{"formula": "Ca₂CuAu₇", "sg": "P4̄m2", "xc": "r2SCAN", "density of states at the Fermi level with spin-orbit coupling [per eV per atom]": 0.44}